DFT results

compound  space group  theory  electronic DOS at the Fermi energy [per eV per atom]
Mg₅PdAl  P4/mmm, #123  r2SCAN meta-GGA  0.34